| Crystal | Symmetry | System | Functional | Remark | Result |
|---|---|---|---|---|---|
| amorphous In-Ga-Zn oxide (In:Ga:Zn = 4:2:3) | - | In atom (bonded to 6 O; 2.92 Å from the defect) at interstitial H (charge -1; as H on metal; nearest metals Zn at 1.6 Å, In at 2.1 Å, In at 2.9 Å, In at 3.0 Å and In at 3.1 Å) | r2SCAN meta-GGA | such values missed their lab check, which had only other elements; a learned potential made the glass; usually not the lowest form at this charge | ¹¹⁵In quadrupolar coupling constant C_Q -123 MHz; asymmetry ηQ of the quadrupole coupling tensor 0.77 |
| clean wurtzite ZnO(10-10) surface | - | ligand transfer O* + BF3 → O-BF2* + F*, which hands F to a top Zn atom (originally bonded to 3 O), 1.34 nm² surface cell | rev-vdW-DF2//r²SCAN+rVV10 | not checked against measurements | energy of adsorption before the reaction step (negative if bound) -1.57 eV; reaction energy from the separated reactants to the product -1.23 eV |
| substitutional platinum impurity on a host site 0.7 Å below the stepped (321) face of molybdenum | - | - | RPBE on rescaled rev-vdW-DF2 geometries | the same calculation in rev-vdW-DF2 missed its lab check on pure metals | substitutional energy of Pt at the Mo site (μ_Pt and μ_Mo from the pure solids) -0.73 eV; energy of segregation from the corresponding site 4.0 Å deep to this site (negative if favorable) -1.03 eV |
| Cl-terminated Ge(111) with one Cl per top-layer Ge atom | - | etch step (*Ge)3GeCl + H(g) → (*Ge)2GeHCl + *Ge• (H• breaking the Ge-Ge back bond), 1.25 nm² surface cell | r²SCAN+rVV10 | its electronic state is in doubt | ZPVE correction to ΔE_rxn (product relative to separated reactants) 0.20 eV |
| step in which adsorbed CH3C(O)CC(CH)O and adsorbed O react to give adsorbed CH2C(O)CC(CH)O and adsorbed OH on Ir(211) | - | - | r²SCAN+rVV10//rev-vdW-DF2 | not checked against measurements | energy change of the surface reaction, each species adsorbed on its own -0.17 eV |
| amorphous InGaZnO_x (In/Ga/Zn molar ratio 10/1/1) | - | In atom (bonded to 4 O and 1 H; to 5 O without the defect; 1.98 Å from the defect) at an O vacancy holding one H (charge -1; as H on metal; the missing O was bonded to 3 In; nearest metals In at 2.1 Å, In at 2.2 Å, In at 2.3 Å, In at 2.6 Å and In at 3.6 Å) | LAK on r²SCAN geometries | such values missed their lab check, which had only other elements; a learned potential made the glass; it may ionize in a larger cell; metals trap two of the electrons, and in HSE06 such forms are almost never as stable as charge +1 | ¹¹⁵In quadrupolar coupling constant C_Q 236 MHz |
| 4H-SiC | P6_3mc | V_C-V_C associate, 4H polytype, charge -1, spin 1/2, on the quasi-cubic site of C and the quasi-cubic site of C, about C1 symmetry, nucleus: Si with 3 C at 1.88 to 1.89 Å, with the most spin | HSE06 hybrid DFT | - | spin-up minus spin-down electron count in the atom's Voronoi cell 0.373 electrons; s contribution to the site's PAW-sphere spin magnetisation 0.047 electrons; integrated p spin density inside the atomic PAW sphere 0.138 electrons; d contribution to the site's PAW-sphere spin magnetisation 0.001 electrons |
| a-HfO2 with 6.7 OH/nm² | - | etch step *Hf + *OH + HF(g) + H2O(g) → *Hf-F + H2O(g) + H2O(g) (HF turning OH into H2O, with H2O as the proton's relay), 1.19 nm² surface cell | RPBE//r²SCAN+rVV10 | not checked against measurements; one patch of a glass that a learned potential made; the barrier may be largely the molecule's release from another site | intrinsic activation energy (relative to the adsorbed reactant) 0.41 eV; apparent activation barrier relative to the separated reactants -0.34 eV; barrier for the reverse step, starting from the adsorbed products 0.37 eV |
| InGaZnO4 | P2/m | Sn on Ga's site, Ga and Zn ordered in rows, charge +1, atom: Ga with 5 O at 1.88 to 2.25 Å, 3.2 Å from the defect | r2SCAN meta-GGA | - | ground-state Bader charge of Ga 1.92 e; change in Ga Bader charge relative to the perfect crystal -0.01 e |
| isolated system of one neutral helium atom and one neutral platinum atom | - | lowest-lying state found, unrestricted orbitals | scalar-relativistic CCSD(T) | unlike r2SCAN's | twice the total spin projection (2S_z) at 1.8 Å 0.00 |
| adsorbed SiCl2N(CH3)2 on Si-terminated TaSi2(10-12) | - | - | rev-vdW-DF2 | this method missed its lab check | ΔE_form against gas-phase CH4, NH3, SiH4, HCl and H2 -1.90 eV |
| the reaction Al(C2H5)3* → Al(C2H5)2* + C2H5* on Al-terminated Al3Ta(110) | - | - | RPBE//rev-vdW-DF2 | this method puts whole depositions too far uphill | energy change of the surface reaction, each species adsorbed on its own -0.22 eV |
| tetragonal Os2Al3 | I4/mmm | O_i defect | r²SCAN + defect scattering theory | not checked against measurements; spin-orbit coupling would change it | isotropic average of the dilute-limit defect resistivity per at.% 53.5 μΩ cm per at.%; residual resistivity increase per at.% of defects along [100], dilute limit 30.0 μΩ cm per at.%; residual resistivity increase per at.% of defects along [001], dilute limit 101 μΩ cm per at.% |
| [Fe(C2H6O7P2)(H2O)4]⁰(aq) | - | octahedral, quintet, ligand bound by 2 phosphoryl O, protonated at alcohol O and phosphoryl O ×2; ligand, in any protonation state: 1-hydroxyethane-1,1-diphosphonate | ωB97M-V/SMD//B3LYP-D4 with no outer waters | - | lowest Wiberg bond order from Fe to the ligand's phosphoryl O 0.16; highest Wiberg bond order from Fe to the ligand's phosphoryl O 0.22; minimum Fe–water Wiberg bond order 0.14; largest Fe–water Wiberg bond order 0.16 |
| Ta(CH3OH)N adsorbed on N-terminated ε-TaN(10-11) | - | - | rev-vdW-DF2 | this method missed its lab check | formation energy E_f with respect to solid tantalum and gaseous CH4, H2O, NH3 and H2 -0.63 eV |
| the gas-phase reaction BiMe2(SH) → BiMe2 + SH | - | - | a collision-limit estimate on ωB97M(2)//PBE0-D3(BJ) | not checked against measurements | log₁₀ of the upper-bound high-pressure-limit rate coefficient in s⁻¹ at 200 °C -10.2; log₁₀ of the upper-bound high-pressure-limit rate coefficient in s⁻¹ at 300 °C -5.4; log₁₀ of the upper-bound high-pressure-limit rate coefficient in s⁻¹ at 400 °C -2.0 |
| SiCl2–NiSi(010) adsorption system (nickel/silicon surface termination, Miller indices in the b < a < c setting) | - | - | rev-vdW-DF2 | - | d_min(Cl–Ni), adsorbate Cl to surface Ni 2.46 Å; shortest Si(adsorbate)–Si(surface) bond length 2.33 Å; r_max(Cl–Si), adsorbate-internal bonds 2.16 Å |
| wurtzite GaN | - | V_Ga-mediated Sc_Ga diffusion, path: the lowest for long-range travel within one plane, charge -3 | GGA-PBEsol | a rival form or path lies close; not checked against measurements | lowest eigenvalue of the saddle-point elastic dipole tensor relative to the orientation-averaged ground state (positive for lattice expansion) -12.0 eV; intermediate principal component of the activation elastic dipole, saddle point minus orientation-averaged ground state (positive if it expands the crystal) 0.0 eV; max. principal value of the migration dipole tensor, transition state minus orientational average of the ground state (> 0 for expansion) 4.5 eV |
| gas-phase dissociative ionization e⁻ + Htfac → tfac + H⁺ + 2 e⁻ | - | parent molecule: trifluoroacetylacetone (enol), tfac: the neutral radical of the trifluoroacetylacetonato ligand | PBE0-D3(BJ)//ωB97X-D3(BJ) | - | 0 K thermochemical threshold energy 17.64 eV |
| oxidation of the Ge–Sn bond in the GeSn cluster model GeH3-SnH3 by HO2⁻ in water | - | single-step oxidation in 1 M etchant, 3 extra water molecules treated explicitly | r²SCAN-D4/SMD//B3LYP-D4 | this method missed its lab check | maximum Gibbs energy rise from the reactants or any minimum to a later transition state at 25 °C 65.6 kJ mol⁻¹; log10(k_Eyring/s⁻¹) per bond at 25 °C with 1 mol/L etchant 1.3 |
| fcc Cu(110) with 0.5 ML of Cu adatoms on random lattice sites | - | averaged over 2 configurations, surface cell area 108 Å² | r2SCAN meta-GGA | not checked against measurements | share of surface-reflected electrons that conserve k∥ 0.58; electron band-switching probability on reflection 0.00 |
| gas-phase reaction Bi(NHMe)3 → Bi(NHMe)2 + NHMe | - | - | a collision-limit estimate on PBE0-D3(BJ) | not checked against measurements | log₁₀ of the upper-bound high-pressure-limit rate coefficient in s⁻¹ at 200 °C -3.4; log₁₀ of the upper-bound high-pressure-limit rate coefficient in s⁻¹ at 300 °C 0.6; log₁₀ of the upper-bound high-pressure-limit rate coefficient in s⁻¹ at 400 °C 3.4 |
| gaseous BF3 | - | name: boron trifluoride | ωB97M-V//ωB97X-D3(BJ) | the ion is at best metastable | B 2p contribution to the orbital occupied by the extra electron at the optimized anion geometry 30 %; B 2s contribution to the orbital occupied by the extra electron at the optimized anion geometry 29 %; F 2p contribution to the orbital occupied by the extra electron at the optimized anion geometry 15 %; contribution from outside the free atoms' occupied shells to the extra electron's orbital in the optimised anion 24 %; RMS orbital radius of the additional electron in the relaxed negative ion 2.1 Å |
| Ca-Si co-doped wurtzite AlN with 12.5% Ca and 12.5% Si on the cation sites | - | unstressed single-domain crystal, disorder represented by a single Al36Ca6Si6N48 quasirandom cell | r²SCAN+rVV10 | not checked against measurements | C11 331 GPa; C12 136 GPa; C13 108 GPa; C33 318 GPa; C44 99 GPa |
| Σ67 (337)[1-10] symmetric tilt grain boundary in rock-salt ZrN | - | - | r²SCAN + Landauer transport | this method missed its lab check on pure metals' clean boundaries; a lower structure may exist; may not be converged | resistance-area product 2.14 fΩ m²; average electron reflection coefficient 70.6 %; area-normalised Landauer conductance, G/A 0.3307 ×10¹⁵ S/m² |
| the gas-phase ion-pair formation e⁻ + n-C6H14 → nPr⁺ (rearranged) + nPr⁻ + e⁻ | - | parent molecule: hexane | ωB97M-V//ωB97X-D3(BJ) | not checked against measurements | 0 K thermochemical threshold energy 10.89 eV |
| w-AlN | - | Al_N defect, charge 0, spin 1, about C3v symmetry, nucleus: N with 4 Al at 1.85 to 1.90 Å, 3.1 Å from the atom with the most spin, mean of 3 alike | r²SCAN on HSE06 geometries | - | quadrupolar coupling constant CQ for nitrogen-14 -0.85 MHz; spin-up minus spin-down electron count in the atom's Voronoi cell 0.016 electrons |
| amorphous In-Ga-Zn oxide (In:Ga:Zn = 2:3:1) | - | In atom (bonded to 5 O and 1 H; to 6 O without the defect; 1.85 Å from the defect) at an O vacancy holding two H (charge 0; as two H on metals; the missing O was bonded to 1 In and 2 Ga; nearest metals Ga at 1.8 Å, In at 2.1 Å, Ga at 2.5 Å, Zn at 3.3 Å and Ga at 3.4 Å) | r2SCAN meta-GGA | not checked against measurements; a learned potential made the glass; with the core hole its sign may differ | initial-state In 1s core-level binding energy shift relative to the In average in the defect-free film 0.30 eV; change in the atom's initial-state In 1s binding energy on introducing the defect 0.27 eV |
| SiMe2Cl2 adsorbed on amorphous Al2O3 with 7.2 OH per nm² | - | coverage 0.90 per nm², intact | r²SCAN+rVV10 | one small patch, and a learned potential made the glass; the surface is metastable, as it has a lower form; at best metastable, as a reacted form is lower in r2SCAN+rVV10 | E_def,surf 0.07 eV; E_def(adsorbate) 0.02 eV; interaction energy of the deformed adsorbate and surface -0.79 eV; ΔEc,nl on adsorption (nonlocal dispersion term) -0.39 eV |
| diamond cubic Si | Fd-3m | S_Si-F_i associate, charge +1, C1 symmetry, atom: the defect's F, with 1 Si as neighbours | r2SCAN meta-GGA | - | largest wavenumber from the one-atom partial Hessian (rest of the lattice frozen) 676 cm-1; Einstein wavenumber along the intermediate principal axis (all other atoms fixed) 120 cm-1; ν̃_E (softest axis, all other atoms fixed) 102 cm-1 |
| gaseous GeBr2I | - | name: dibromoiodogermyl radical | B2GP-PLYP-D3(BJ)//ωB97X-D3(BJ) | not checked against measurements | IE_v 8.67 eV; adiabatic ionization potential 7.86 eV; EA (adiabatic) 3.75 eV |
| isolated system of one neutral krypton atom and one neutral indium atom | - | lowest-lying state found, unrestricted orbitals | scalar-relativistic r²SCAN | - | twice the total spin projection (2S_z) at 3.5 Å 1 |